Simulation summary

[r2SCAN meta-GGA] Ta5Mn4Fe (P4/mmm, no. 123) (remark: without LO-TO splitting): maximum zone-center phonon frequency (no LO-TO splitting) = 307 cm⁻¹